First-principles data

Q: What does PBE give for a (110)-cut slab of Ni (t ≈ 9 Å, outermost Ni atoms replaced with Pd)?
A: The mean NN distance is 2.477 Å, the thickness between the outermost atoms is 7.787 Å and the substituent–host nearest-neighbor distance in the film is 2.582 Å.

Task: estimate the PBEsol result for the (0001) surface plane of rhombohedral In2O3 (slab thickness = 7.3 Å).
Answer: mean NN distance 2.067 Å, film thickness (nucleus to nucleus) 4.906 Å and minimum interatomic distance 1.992 Å

Task: estimate the r²SCAN result for the (1 0 0) surface plane of NbO2 (C2/m, No. 12) (slab thickness = 6.1 Å).
Answer: mean NN distance 1.908 Å, film thickness (nucleus to nucleus) 5.831 Å and minimum interatomic distance 1.787 Å

Task: estimate the PBE result for the (0 1 0) surface plane of WPdSi (Pnma, No. 62) (slab thickness = 3.6 Å).
Answer: mean NN distance 2.423 Å, film thickness (nucleus to nucleus) 2.759 Å and minimum interatomic distance 2.383 Å

Q: What does PBE give for the (100) surface of YCuCoP2 (I-4m2) (3.9 Å film)?
A: The mean NN distance is 2.306 Å, the film thickness (nucleus to nucleus) is 5.227 Å and the minimum interatomic distance is 2.141 Å.

Q: What does PBEsol give for the (1 0 0) surface plane of NiFe (Pmmn, No. 59) (slab thickness = 3.8 Å)?
A: The mean NN distance is 2.355 Å, the film thickness (nucleus to nucleus) is 2.362 Å and the minimum interatomic distance is 2.311 Å.

Q: What does PBEsol give for the (1 0 1) surface plane of NaInTe2 (I4/mcm, No. 140) (slab thickness = 8.1 Å)?
A: The mean NN distance is 2.874 Å, the film thickness (nucleus to nucleus) is 6.341 Å and the minimum interatomic distance is 2.640 Å.

Task: estimate the PBEsol result for the (0001) surface plane of ilmenite CoTiO3 (slab thickness = 4.6 Å).
Answer: mean NN distance 1.845 Å, film thickness (nucleus to nucleus) 2.386 Å and minimum interatomic distance 1.821 Å

Q: What does PBEsol give for the (11-20) surface plane of TaNbN (P3m1, No. 156) (slab thickness = 7.7 Å)?
A: The mean NN distance is 2.082 Å, the film thickness (nucleus to nucleus) is 6.179 Å and the minimum interatomic distance is 2.004 Å.

Q: What does r²SCAN give for the (11-20) surface plane of ordered In0.5Al0.5P0.5Sb0.5 (R3m, No. 160) (slab thickness = 4.3 Å)?
A: The mean NN distance is 2.433 Å, the film thickness (nucleus to nucleus) is 2.894 Å and the minimum interatomic distance is 2.314 Å.

Task: estimate the PBEsol result for a (110)-cut slab of SiO2 (t ≈ 9 Å, outermost O atoms replaced with S).
Answer: mean NN distance 1.808 Å, thickness between the outermost atoms 9.492 Å and substituent–host nearest-neighbor distance in the film 2.119 Å

Q: What does r²SCAN give for the (0 0 1) surface plane of alpha-Sr2VO4 (slab thickness = 12.6 Å)?
A: The mean NN distance is 2.112 Å, the film thickness (nucleus to nucleus) is 10.31 Å and the minimum interatomic distance is 1.897 Å.

Q: What does PBEsol give for the (11-20) surface plane of hexagonal PtSn (slab thickness = 8.2 Å)?
A: The mean NN distance is 2.673 Å, the film thickness (nucleus to nucleus) is 6.316 Å and the minimum interatomic distance is 2.644 Å.

Task: estimate the PBEsol result for the (1 1 0) surface plane of YSc3InN5 (I4mm, No. 107) (slab thickness = 9.2 Å).
Answer: mean NN distance 2.203 Å, film thickness (nucleus to nucleus) 7.150 Å and minimum interatomic distance 2.110 Å

Q: What does PBE give for a (110)-cut slab of GaAs (t ≈ 10 Å, outermost As atoms replaced with N)?
A: The mean NN distance is 2.212 Å, the thickness between the outermost atoms is 6.904 Å and the substituent–host nearest-neighbor distance in the film is 1.925 Å.

Task: estimate the PBEsol result for the (11-20) surface plane of NiCuAl (P3m1, No. 156) (slab thickness = 4.0 Å).
Answer: mean NN distance 2.405 Å, film thickness (nucleus to nucleus) 2.930 Å and minimum interatomic distance 2.334 Å

Task: estimate the PBEsol result for the (1 1 0) surface plane of W (Im-3m, No. 229) (slab thickness = 11.2 Å).
Answer: mean NN distance 2.681 Å, film thickness (nucleus to nucleus) 8.774 Å and minimum interatomic distance 2.668 Å

Q: What does PBEsol give for the (1 0 0) surface plane of RuNiSi4 (C2/m, No. 12) (slab thickness = 18.6 Å)?
A: The mean NN distance is 2.320 Å, the film thickness (nucleus to nucleus) is 16.95 Å and the minimum interatomic distance is 2.270 Å.

Q: What does PBE give for the (11-20) surface plane of ordered Ga0.5Al0.5N (R3m, No. 160) (slab thickness = 9.5 Å)?
A: The mean NN distance is 1.875 Å, the film thickness (nucleus to nucleus) is 8.066 Å and the minimum interatomic distance is 1.801 Å.

Task: estimate the r²SCAN result for the (0 0 1) surface plane of SrSi2 (P4132, No. 213) (slab thickness = 6.5 Å).
Answer: mean NN distance 2.625 Å, film thickness (nucleus to nucleus) 5.191 Å and minimum interatomic distance 2.335 Å

Task: estimate the PBEsol result for the (11-20) surface plane of TaWC (P3m1, No. 156) (slab thickness = 4.6 Å).
Answer: mean NN distance 2.075 Å, film thickness (nucleus to nucleus) 3.078 Å and minimum interatomic distance 2.039 Å

Q: What does PBEsol give for the (10-10) surface of HfNbC2 (R-3m) (4.6 Å film)?
A: The mean NN distance is 2.078 Å, the film thickness (nucleus to nucleus) is 3.495 Å and the minimum interatomic distance is 1.988 Å.

Q: What does PBEsol give for the (0 0 1) surface plane of PtPdTe4 (P21/c, No. 14) (slab thickness = 10.0 Å)?
A: The mean NN distance is 2.677 Å, the film thickness (nucleus to nucleus) is 8.367 Å and the minimum interatomic distance is 2.657 Å.

Task: estimate the LDA result for the (11-20) surface of Ge3C (R3m) (3.6 Å film).
Answer: mean NN distance 1.999 Å, film thickness (nucleus to nucleus) 2.982 Å and minimum interatomic distance 1.850 Å

Q: What does LDA give for the (1 0 0) surface plane of Rb2PdTe2 (Immm, No. 71) (slab thickness = 8.0 Å)?
A: The mean NN distance is 2.873 Å, the film thickness (nucleus to nucleus) is 6.685 Å and the minimum interatomic distance is 2.469 Å.

Task: estimate the r²SCAN result for the (11-20) surface plane of CuAl (R-3m, No. 166) (slab thickness = 6.9 Å).
Answer: mean NN distance 2.528 Å, film thickness (nucleus to nucleus) 5.557 Å and minimum interatomic distance 2.465 Å

Task: estimate the PBEsol result for the (1 1 0) surface plane of B2 YRh (slab thickness = 4.8 Å).
Answer: mean NN distance 2.751 Å, film thickness (nucleus to nucleus) 2.527 Å and minimum interatomic distance 2.751 Å

Q: What does PBE+D3(BJ) give for a 2D sheet of SbAsP2 (P1, No. 1) (1-layer)?
A: The mean NN distance is 2.424 Å, the thickness between the outermost atoms is 2.787 Å, the cell parameter a is 3.732 Å and the length of lattice vector b is 4.170 Å.

Task: estimate the PBEsol result for the (0 1 0) surface plane of Al2GeSiO7 (Cm, No. 8) (slab thickness = 11.8 Å).
Answer: mean NN distance 1.716 Å, film thickness (nucleus to nucleus) 10.88 Å and minimum interatomic distance 1.598 Å

Q: What does PBE give for the (1 0 0) surface plane of ordered AlP0.8As0.2 (I-4, No. 82) (slab thickness = 4.4 Å)?
A: The mean NN distance is 2.306 Å, the film thickness (nucleus to nucleus) is 3.556 Å and the minimum interatomic distance is 2.244 Å.

Q: What does PBE give for the (11-20) surface plane of PtAgCu3 (R3m, No. 160) (slab thickness = 5.5 Å)?
A: The mean NN distance is 2.517 Å, the film thickness (nucleus to nucleus) is 4.441 Å and the minimum interatomic distance is 2.432 Å.

Q: What does PBE give for the (010) surface of ZrSiN2O (Cc) (5.7 Å film)?
A: The mean NN distance is 1.715 Å, the film thickness (nucleus to nucleus) is 4.721 Å and the minimum interatomic distance is 1.616 Å.